Simulation summary

formula	case	functional	remark	IR band intensity per simulation cell (sum over both field directions parallel to the surface) [km/mol]
low-cristobalite SiO2(101) (single-silanol coverage: 4.9 nm⁻²)	band of the rock of CH3 bonded to C (mixed with the Hf-O stretch of O bonded to C and Hf; the 3rd highest in wavenumber of 3 such; one mode per cell) at the reacting site after the step O-HfCl3* + iPrOH → O-HfCl2(OiPr)* + HCl (earlier: HfCl4 binds at O-H and loses Cl as HCl), cell area 1.6 nm²	PBEsol	not checked against measurements; another conformer than in r2SCAN+rVV10; the product may have lower forms; rough, from few k-points	23